Computed values

Compound  Symmetry  Method  ρλ along the worst axis [×10⁻¹⁶ Ω m²]
NbCu<sub>3</sub>  Pmmn  DFT (r2SCAN)  33.1